According to DFT (r2SCAN), Al3CoNi (P3m1) (on the lattice of Al3NiPt) has an average nearest-neighbor distance of 2.477 Å and a mean bond length between the Co site and its 11 nearest neighbours of 2.595 Å.
At the DFT-PBEsol level, CmPd<sub>3</sub> (Pm-3m) (uniaxial ε_[110] = +3%, ε<sub>⊥</sub> = 0) shows an average nearest-neighbor distance of 2.892 Å, a shortest bond length from Pd to its first coordination sphere of 2.892 Å and a maximum first-shell bond length around palladium of 2.978 Å.